Calculated properties

According to r2SCAN+rVV10 on rev-vdW-DF2 geometries, an ordered monolayer of the alkyne C20H38 (R-C≡CH → RCC* + ½ H2, R = octadecyl) on clean Pt(111) (remark: this kind of calculation missed its lab check; at one density or more, includes a rearrangement of the surface) has a most stable coverage by energy per molecule (among 3.75, 4.28 and 5) of 3.75 molecules/nm². According to rev-vdW-DF2, an ordered monolayer of the carboxylic acid C12H25NO2 (R-COOH → RCOO* + ½ H2, R = 11-aminoundecyl) on bare Ru(0001) (remark: this kind of calculation missed its lab check) has a most stable coverage by energy per molecule (among 3.97, 4.54 and 5.29) of 3.97 molecules/nm². At the optB88-vdW on rev-vdW-DF2 geometries level, an ordered monolayer of the carboxylic acid C13H23F3O2 (R-COOH → RCOO* + ½ H2, R = 12,12,12-trifluorododecyl) on clean Au(111) (remark: this kind of calculation missed its lab check; without the herringbone reconstruction) shows a most stable coverage by energy per molecule (among 3.43, 3.92 and 4.58) of 4.58 molecules/nm². At the r2SCAN+rVV10 on rev-vdW-DF2 geometries level, an ordered monolayer of the alcohol C10H5F17O (R-OH → RO* + H*, R = 1H,1H,2H,2H-perfluorodecyl, H* on a surface anion) on bare rutile GeO2(110) (remark: this kind of calculation missed its lab check; sensitive to the slab's thickness; at one density or more, protons moved, so the layer isn't quite the equation's product) shows a most stable coverage by energy per molecule (among 2.24, 2.8 and 3.74) of 2.80 molecules/nm². According to r2SCAN+rVV10 on rev-vdW-DF2 geometries, an ordered monolayer of the phosphonic acid C18H39O3P (R-PO(OH)2 → RPO3H* + ½ H2, R = octadecyl) on bare Nb(110) (remark: this kind of calculation missed its lab check) has a most stable coverage by energy per molecule (among 3.72, 4.34 and 5.21) of 3.72 molecules/nm². According to optB88-vdW on rev-vdW-DF2 geometries, an ordered monolayer of the amine C12H27N (R-NH2 → RNH2*, R = dodecyl) on bare wurtzite ZnO(10-10) (remark: this kind of calculation missed its lab check) has a most stable coverage by energy per molecule (among 2.98, 3.98 and 4.47) of 2.98 molecules/nm². At the rev-vdW-DF2 level, an ordered monolayer of the phosphonic acid C18H39O3P (R-PO(OH)2 → RPO3H* + ½ H2, R = octadecyl) on clean Rh(111) (remark: this kind of calculation missed its lab check) shows a most stable coverage by energy per molecule (among 3.22, 4.02 and 4.6) of 4.02 molecules/nm². According to r2SCAN+rVV10 on rev-vdW-DF2 geometries, an ordered monolayer of the phosphonic acid C7H9O3P (R-PO(OH)2 → RPO3H* + ½ H2, R = benzyl) on bare RuAl(110) (remark: this kind of calculation missed its lab check; r2SCAN+rVV10's magnetism here may be an artefact) has an optimal packing density in terms of energy per molecule, comparing 3.19 and 3.99 of 3.19 molecules/nm². At the rev-vdW-DF2 level, an ordered monolayer of the thiol C8H18S (R-SH → RS* + ½ H2, R = octyl) on bare TiC(100) (remark: this kind of calculation missed its lab check) shows a most stable coverage by energy per molecule (among 3.57, 4.29 and 5.36) of 3.57 molecules/nm². At the r2SCAN+rVV10 on rev-vdW-DF2 geometries level, an ordered monolayer of the carboxylic acid C7HF5O2 (R-COOH → RCOO* + ½ H2, R = pentafluorophenyl) on clean Al(111) (remark: this kind of calculation missed its lab check) shows a most stable coverage by energy per molecule (among 2.9, 3.63 and 4.15) of 4.15 molecules/nm². At the rev-vdW-DF2 level, an ordered monolayer of the sulfonic acid C8H18O3S (R-SO3H → RSO3* + H*, R = octyl, H* on a surface anion) on clean (10-10) facet of GaN (remark: this kind of calculation missed its lab check) shows a most stable coverage by energy per molecule (among 2.43, 3.04 and 4.06) of 3.04 molecules/nm². According to optB88-vdW on rev-vdW-DF2 geometries, an ordered monolayer of C6H6O (R-OH → RO* + ½ H2, R = phenyl) on clean (100) facet of TiN (remark: this kind of calculation missed its lab check; at one density or more, a ring has leant over, and binds through its carbons) has a most stable coverage by energy per molecule (among 3.2, 3.74 and 4.48) of 3.20 molecules/nm².